crystal, symmetry, method, remark, "energy of mixing ΔE_mix (reference states: ScSe and ScTe, both in space group Fm3̄m) [meV/atom]"
Sc₄TeSe₃, Pm3̄m, rMS-RPBEl, doubtful: the cell and its end members may not have kept one structure, 47.29
Sc₄Te₃Se, Pm3̄m, rMS-RPBEl, doubtful: the cell and its end members may not have kept one structure, 39.86